First-principles data

| compound | symmetry | theory | result |
|---|---|---|---|
| Fe₂₀Nb₃B₆ | Fm-3m, no. 225 | DFT (r2SCAN) | bulk modulus 207 GPa |
| InZnSbSe (11-20) | R3m, no. 160 | r²SCAN+rVV10 | ionization energy 4.86 eV |
| Zn₄SeS₃ | I-42m, no. 121 | DFT (r2SCAN) | energy of formation -0.94 eV/atom |
| MgCaBaP₂ | P3m1, no. 156 | DFT (r2SCAN) | shear modulus 28 GPa; Young's modulus 70 GPa |